Computed values

| Compound | Symmetry | System | Functional | Remark | Result | measured |
|---|---|---|---|---|---|---|
| 6H-GeC | P63mc | neutral Ge interstitial, 36-atom cell, C-rich | PBEsol | doubtful: it includes the strain energy of another functional's geometry | formation energy 6.95 eV | - |
| orthorhombic TaMoIr2Si2 | Pmc2_1 | - | r2SCAN | - | magnetic moment 0.13 μB/atom | - |
| cubic vanadium nitride | F-43m | (110) face, thickness t = 10.8 Å | r2SCAN+rVV10 | - | work function 4.51 eV | VN (Fm-3m): work function = 3.56 eV |
| Na2ReI6 | - | sheet | r2SCAN | doubtful: it includes the strain energy of another functional's geometry | formation energy -0.83 eV/atom | - |